* AuCu<sub>2</sub> (space group P-3m1), under uniaxial strain of -3% in the [0001] direction, other dimensions fixed: PW91+SOC theoretical VBM–CBM gap 0.00 eV
* Na4HgAs2 (space group R-3m), on the lattice of Na4HgP2: r²SCAN theoretical VBM–CBM gap 1.06 eV
* W2S3Se (space group Pmm2), +1% uniaxial strain along [001]: optB86b-vdW theoretical VBM–CBM gap 0.85 eV
* aluminum arsenide: HSE06@PBE theoretical VBM–CBM gap 2.14 eV; vs observed: band gap 2.15 eV (zincblende, 298 K)
* TiReS<sub>3</sub>Se (space group P3m1), -3% (0001) biaxial strain: PBE+D3(BJ) theoretical VBM–CBM gap 0.00 eV
* SnPbGeSi (space group Pmm2), -1.5% (001) biaxial strain: GGA-PBEsol theoretical VBM–CBM gap 0.00 eV
* lithium hexafluoroarsenate (space group R-3): GW (G0W0 from PBE) theoretical VBM–CBM gap 10.66 eV
* PtCoB<sub>2</sub> (space group I-4m2): GGA-PBEsol theoretical VBM–CBM gap 0.00 eV
* magnesium telluride (space group P6<sub>3</sub>mc), uniaxially strained by +2% along [11-20]: HSE06@PBE theoretical VBM–CBM gap 3.18 eV; vs observed: unstrained MgTe (phase not stated): band gap 3.49 eV
* HfSiC2 (space group R3m), +1.5% uniaxial strain along [1-100]: GW (G0W0 from PBE) theoretical VBM–CBM gap 1.63 eV
* CdMnO<sub>3</sub> (space group I4/mcm): LDA (remark: doubtful: the gap is so narrow that the bands may be crossed or inverted) theoretical VBM–CBM gap 0.13 eV
* In3GaN4 (space group Pm), +1.5% shear strain between [001] and [010]: r²SCAN+D4 theoretical VBM–CBM gap 0.36 eV
* Hg2Zn5S6Se (space group R3m), -2.25% biaxial strain in the (0001) plane, other dimensions held: GGA-PBE (remark: doubtful: the gap is so narrow that the bands may be crossed or inverted) theoretical VBM–CBM gap 0.06 eV
* LaInSeTe (space group R3m), lattice parameters set to LaInSTe values: HSE06@PBE theoretical VBM–CBM gap 0.60 eV
* hafnium germanate (space group Cmmm): GW (G0W0 from PBE) theoretical VBM–CBM gap 3.52 eV
* germanium monosulfide, nanosheet, isotropic in-plane strain of +1%: GGA-PBE theoretical VBM–CBM gap 1.81 eV